Calculated properties

RuTa2 in P4/mmm, #123, (101) face, 12.1 Å film
functional: DFT (r2SCAN)
surface energy: 3.01 J/m²

Cu2YLaS2Te2 in Pc, #7
functional: vdW-DF3-opt1
volume: 22.0 Å³ per atom

Al12Ni in Im-3, #204, neutral Al antisite on the Ni site, 52-atom cell
functional: DFT (r2SCAN)
density of states within about 0.4 eV of the Fermi level: 0.354 states/eV per atom

4H-elemental silver, (11-20) face, 5.7 Å film
functional: DFT (r2SCAN)
work function: 4.08 eV
measured: Ag (Fm-3m): work function = 4.74 eV

SnCd3Se4 in P4/mmm, #123
functional: v2-sregTM
density of states within about 0.4 eV of the Fermi level: 0.143 states/eV per atom

Ir3Zr2Mg in P4/mmm, #123, (110) face, 9.3 Å film
functional: DFT-PBEsol
density of states within about 0.2 eV of the Fermi level: 0.327 states/eV per atom

RbKPdC2 in P3m1, B substituting for C (site 2 of 2), 1 in 12
functional: r2SCAN+D3(BJ)
remark: doubtful
net spin moment of the cell: 1 μB
largest spin moment on one atom: 0.244 μB

ScBi3Se6 in P21/m, (010) surface, 6.0 Å film
functional: HISS+SOC
theoretical smallest direct gap: 1.341 eV